Simulation summary

When MoS4Te (space group P2/m, No. 10) (biaxial ε_∥ = +3%, (100) plane) is calculated with PBEsol+SOC, the net magnetic moment μ is 0.32 μ_B/atom.
We ran PBEsol+SOC on Ag4RuTi3 (space group P4/mmm, No. 123) and found that its net magnetic moment μ is 0.09 μ_B/atom.
We ran WC on CuNbPd2 (space group P4/mmm, No. 123) (remark: doubtful: a missing or small moment may come from starting with too little spin, or none) and found that its net magnetic moment μ is 0.00 μ_B/atom.
We ran DFT-LDA on CoMo3 (space group C2/m, No. 12) and found that its net magnetic moment μ is 0.29 μ_B/atom.